Calculated properties

Fe (Im-3m), interstitial C (C_i), ferromagnetic, most stable site, C next to 6 Fe | RPBE | vibrational energy ħω of C in the fixed host (lowest of three modes) 59 meV | vibrational energy ħω of C in the fixed host (middle of three modes) 59 meV | vibrational energy ħω of C in the fixed host (highest of three modes) 106 meV
Al3Sc (Pm-3m), C bound to the Al vacancy, C next to 3 Al and 2 Sc | r²SCAN | vibrational energy ħω of C in the fixed host (lowest of three modes) 58 meV | vibrational energy ħω of C in the fixed host (middle of three modes) 75 meV | vibrational energy ħω of C in the fixed host (highest of three modes) 85 meV